PBEsol+SOC gives Sr2HfIrO6 (C2/m) a density of electronic states g(E) within roughly 0.2 eV on either side of the Fermi level of 0.380 states/eV per atom and a highest spin moment of any atom of 0.021 μ_B.
r2SCAN gives monoclinic VO$_{2}$ (vanadium(IV) oxide) (C2/m, no. 12) a density of electronic states g(E) within roughly 0.2 eV on either side of the Fermi level of 0.342 states/eV per atom, a DOS spin polarization near E$_{F}$ of 100 %, a Voigt–Reuss–Hill shear modulus of 70.19 GPa, an aggregate Young's modulus Y (VRH) of 183.2 GPa, a highest spin moment of any atom of 1.238 μ_B and a Poisson's ratio from the Hill-averaged bulk and shear moduli of 0.305.
r2SCAN predicts that rhombohedral Nb$_{2}$W$_{5}$ (R$\bar{3}$m, no. 166) ((11$\bar{2}$0) biaxial strain, ε = -2%) has a density of electronic states g(E) within roughly 0.2 eV on either side of the Fermi level of 0.391 states/eV per atom, a total energy per atom referenced to zero strain of 19.76 meV per atom and a mean in-plane stress σ$_{∥}$ (positive = tensile) of -9.680 GPa.
r2SCAN predicts that B1 tantalum(IV) carbide ((001) biaxial strain, ε = -1.6%) has a density of electronic states g(E) within roughly 0.2 eV on either side of the Fermi level of 0.288 states/eV per atom, a Fermi velocity averaged over the Fermi surface of 10.34 10⁵ m/s, a total energy per atom referenced to zero strain of 16.53 meV per atom and a mean in-plane stress σ$_{∥}$ (positive = tensile) of -15.40 GPa.